Simulation summary

When a free-standing HfO₂ slab (parent phase: polar orthorhombic Pca21, orientation: (111), cation layers: 3) (polar axis [001], substitutions of 2 F for one O, 4 per side per 45 Å², surfaces named by the polarization before relaxation) is calculated with r²SCAN+rVV10 (remark: not checked against measurements; the film left that phase as it relaxed, and what it became depends on the search), the mean bond length of O bound to 3 cations (at the polarization's negative face) is 2.06 Å and the mean Bader charge of O bound to 3 cations (at the polarization's negative face) is -1.25 e.